DFT results

PBE0-D3(BJ) predicts that the gas-phase reaction AuMe3(PMe3) + H2O → AuMe2(OH)(PMe3) + CH4 (remark: not checked against measurements) has a reaction enthalpy at 298 K of -27.2 kJ/mol and a reaction entropy at 298 K and 1 bar of -9 J/(mol K).

r2SCAN-D4/SMD//B3LYP-D4 gives the aqueous reaction H2O + GeHF2(SiH3) → GeHF2(OH) + SiH4 (undissociated molecules at 1 mol/L in pure water, no explicit solvent) (remark: checked against only a few measurements) a Gibbs energy of reaction at 25 °C of -32.7 kJ/mol.

r2SCAN predicts that MoSi2 in I4/mmm (C11b structure, under a constant hydrostatic pressure of 8 GPa, in tension along [001], other stresses relaxed, stress and strain counted from the hydrostatic state) (remark: not checked against measurements; approximate; only a few wavevectors were tested) has a true stress at the first instability (by a soft phonon) of 36.6 GPa and an engineering tensile strain at the first instability of 10.1 %.

r2SCAN gives oxygen vacancy with 2 incorporated hydrogen atoms near the interface of amorphous Al2O3 on amorphous InGa3Zn2O8 (0.7 Å into the a-Al2O3 from interface 1) (remark: one site in one model; a lower structure may be missing; the passivant doesn't stay bonded at the defect; includes a wider rearrangement of the stack; an unsure charge correction; not checked against measurements) a binding energy (positive if bound) relative to 2 separate atoms of interstitial H 4.1 Å into the amorphous Al2O3 (Fermi level at the VBM of amorphous InGa3Zn2O8) of 0.40 eV and a binding energy (positive if bound) relative to 2 separate atoms of interstitial H 4.1 Å into the amorphous Al2O3 (Fermi level at the CBM of amorphous InGa3Zn2O8) of 0.40 eV.

r2SCAN+rVV10 gives the reaction N-H* + N-GaMe2* → (N)2GaMe* + CH4 (later ligand exchange; following N-H* + GaMe3 → N-GaMe2* + CH4; the grafted Ga is bonded to one N and one NH2 of the surface) on GaN(10-10) with adsorbed NH2 (one per top Ga) and H (one per top N) (0.99 nm² surface cell) (remark: this method missed its lab check on barriers; a lower path may exist) an activation barrier of 1.76 eV.

rev-vdW-DF2//r2SCAN+rVV10 predicts that the removal of one surface atom as SiBr2(g) on initially clean Si(100)-p(2×2) with buckled dimers after adsorption of 5.1 HBr molecules per nm² (1.18 nm² surface cell) (remark: not checked against measurements; a rebuilt layer, which a real surface needn't reach; an upper bound) has a removal energy (at the easiest site found, with any ligands taken from the surface) of 3.10 eV.

RPA@PBEsol//r2SCAN+rVV10 gives atomic nitrogen on the bare TiN(100) surface (adsorbate density 0.86 nm^-2) (remark: not checked against measurements; the program warned about an electronic state; a bond of the surface opens) an adsorption energy (negative if bound) of -3.47 eV.

PBEsol on rescaled r2SCAN geometries predicts that a freestanding 1.17-nm-thick (110)-oriented thin film of cubic tantalum (Ta) in Im-3m, No. 229 (thickness: 5 atomic layers, top-side adsorbate: ordered N at 6.5 atoms/nm², temperature: 300 K, transport direction: [1-1-1]) (remark: not checked against measurements) has a ballistic conductance per width of 15.4 G₀/nm, a ballistic conductance per cross-sectional area of 1.03 ×10¹⁵ S/m², a ratio to the bulk's ballistic conductance per area of 0.571, a ratio to the bulk's conductivity (at the same constant relaxation time) of 0.331 and a ratio to the clean film's ballistic conductance (along the same crystal direction) of 0.771.

B3LYP-D4/C-PCM predicts that the third intermediate in the aqueous cleavage of the Sn-O bond of Sn(OH)3-OSi(OH)3 (a cluster model of a silicate of Sn) by HF2⁻ (3 further explicit waters, etchant at 1 mol/L, a path on which the metal first binds the new group; at this point: with the bond whole and a new group other than water on the metal) has a Sn-O distance (bond to the leaving group) of 2.263 Å.

r2SCAN gives 4H-SiC (P63mc) with Te on 2.08% of the Si sites (1.0×10²¹ cm⁻³) (periodic array of neutral dopants, site beside 4 C (hexagonal), at the undoped r2SCAN lattice, site symmetry 3m, no spin-orbit coupling) (remark: not checked against measurements; another form is close in energy, and other methods may prefer it) a calculated mean energy of the impurity band in the gap (above the valence band edge) of 1.85 eV, a calculated bottom of the impurity band in the gap (above the valence band edge) of 1.56 eV, a calculated top of the impurity band in the gap (above the valence band edge) of 1.93 eV, a filling of the impurity band in the gap of 100 %, a share on Te of the impurity band in the gap of 32 % and a share on Te's neighbors of the impurity band in the gap of 33 %.

ωB97M-V//ωB97X-D3(BJ) predicts that the H2O⁺ + Ga dissociation channel of gaseous Ga(OH2)⁺ (remark: not checked against measurements) has a dissociation energy at 0 K of 7.59 eV.

HSE06 on r2SCAN geometries gives an O atom (bonded to 1 In, 1 Ga and 1 Zn; 2.77 Å from the defect) at an O vacancy holding one H (charge +1; as H on metal; the missing O was bonded to 2 Ga and 1 Zn; nearest metals Ga at 1.7 Å, Zn at 1.8 Å, Ga at 2.1 Å, Zn at 3.6 Å and In at 3.6 Å) in melt-quenched amorphous InGaZnO4 (quench rate 3 K/ps) (remark: such values missed their lab check; a learned potential made the glass; includes a lasting rearrangement of the glass) a quadrupole coupling C_Q of ¹⁷O of 3.58 MHz.

r2SCAN-D4//ωB97X-D3(BJ) predicts that cleavage of the MoClBr2–Br bond in gas-phase MoClBr3 (remark: not checked against measurements) has a bond dissociation energy at 0 K of 3.11 eV.

a collision-limit estimate on PBE0-D3(BJ) gives the gas-phase reaction SiEt4 → SiEt3 + Et (remark: not checked against measurements) a log10 of an upper bound on the high-pressure rate constant in s⁻¹ (200 °C) of -17.8, a log10 of an upper bound on the high-pressure rate constant in s⁻¹ (300 °C) of -11.0 and a log10 of an upper bound on the high-pressure rate constant in s⁻¹ (400 °C) of -6.3.

binary-encounter-Bethe (BEB) theory on Hartree-Fock orbitals with an ωB97M-V threshold gives gaseous In(NEtMe)3 (name: tris(ethylmethylamido)indium) (remark: not checked against measurements) a peak total electron-impact ionization cross section of 34.8 Å² and an electron energy at the peak of the ionization cross section of 77 eV.

PBE0-D3(BJ)//ωB97X-D3(BJ) gives the gas-phase dissociative ionization e⁻ + IrBr → Ir⁺ + Br + 2 e⁻ (remark: not checked against measurements; includes a large, rough spin-orbit shift; a ground state's spin is unsure) a thermochemical threshold energy at 0 K of 11.89 eV.